DFT results

Within LAK on r2SCAN geometries, an O atom (bonded to 2 Ga and 1 Zn; 2.64 Å from the defect) at interstitial H (charge -1; as H on metal; nearest metals Zn at 1.7 Å, In at 2.2 Å, In at 2.2 Å, Ga at 2.9 Å and In at 3.3 Å) in a-InGaZnO4 at a low density of 4.75 g/cm³ (remark: such values missed their lab check; a learned potential made the glass; usually not the lowest form at this charge; includes a lasting rearrangement of the glass) is found to have a ¹⁷O NMR quadrupolar coupling parameter C_Q of 4.69 MHz.